Task: estimate the r²SCAN result for an O atom (neighbours Ga at 1.81 Å (which has 4 O), Zn at 1.99 Å (4 O), Zn at 2.05 Å (4 O), Zn at 2.06 Å (3 O); 2.8 Å from the defect) at an O vacancy holding one H (charge +1; as H on metal; the missing O was bonded to 1 Ga and 2 Zn; nearest metals Ga at 1.9 Å, Zn at 2.1 Å, Zn at 2.2 Å, Zn at 3.0 Å and Ga at 3.0 Å) in reduced-density amorphous InGaZnO4 (ρ = 5.24 g cm⁻³) (remark: not checked against measurements; a learned potential made the glass; includes a lasting rearrangement of the glass; without the cell's charged background, about 0.2 eV higher per unit of positive charge; with the core hole its sign may differ).
Answer: initial-state O 1s binding-energy shift (relative to its element's mean in the defect-free film) 0.81 eV and initial-state O 1s binding-energy shift (relative to the same atom without the defect) 0.48 eV